Computed values

PBE predicts that strontium stannate (space group Imma) has a lattice constant a of 5.778 Å, a length of lattice vector b of 8.138 Å, a c of 5.822 Å, a volumetric mass density of 6.170 g cm⁻³, a ⟨d_NN⟩ of 2.167 Å and an average distance from Sr to its 5 nearest neighbors of 2.601 Å. When SrSnO3 (orthorhombic, Pnma) is measured, the density is 6.56 g/cm³ (powder, X-ray density).

PBE predicts that the Pb_Al defect in calcite-type aluminum orthoborate (space group R-3c) (site fraction 1/8) has a lattice constant a of 4.582 Å, a c of 14.40 Å, a mean dopant–neighbour distance over the 6 closest atoms of 2.285 Å and a lattice volume change on a per-atom basis of 7.102 %.